Computed values

With PBEsol on HSE06 geometries, we obtain for Zn on Al's site in alpha-Al2O3 [R-3c] (charge 0, spin 1/2, about C1 symmetry) (remark: not a gapped ground state in this method) a total net spin on aluminum atoms of 0.00 electrons, a total net spin on oxygen atoms of 0.86 electrons and a total net spin on zinc atoms of 0.14 electrons.